Calculated properties

formula & system & functional & remark & I$_{IR}$ per cell (E ⊥ surface) [km/mol] \\
\hline
silicon (111) surface terminated with one CH$_{3}$ group per outermost atom & band of the antisymmetric deformation of CH3 bonded to Si (18 modes per cell), 1.2 nm² cell & rev-vdW-DF2 & not checked against measurements & 0.0 \\
low-cristobalite SiO$_{2}$(101) (single-silanol coverage: 4.9 nm⁻²) & band of the O-H stretch of weakly hydrogen-bonded OH bonded to Si (the higher in wavenumber of 2 such; 2 modes per cell) at the reacting site before the step O-SiMe3* + ZrCl4 → O-ZrCl3* + SiMe3Cl (earlier: SiMe3(NMe2) binds at O-H and loses NMe2 as HNMe2), 1.6 nm² cell & rev-vdW-DF2 & not checked against measurements & 1.4 \\
a-Si$_{3}$N$_{4}$ with 4.3 NH$_{2}$ sites/nm² and 4.3 NH sites/nm² & band of the antisymmetric Si-N stretch of N bonded to Hf and three Si (the lower in wavenumber of 2 such; one mode per cell) at the reacting site after the step N-H* + HfCl4 → N-HfCl3* + HCl, 1.2 nm² cell & r2SCAN+rVV10 & not checked against measurements; one small patch, and a learned potential made the glass; the product may have lower forms & 8.4 \\
bare (111)-oriented Ir & band of the rock of CH3 bonded to N (the highest in wavenumber of 3 such; one mode per cell) at the reacting site before the step SiMe3* → SiMe2* + Me* (earlier: SiMe3(NMe2) dissociates at its bond to NMe2), 1.0 nm² cell & rev-vdW-DF2 & not checked against measurements & 0.6 \\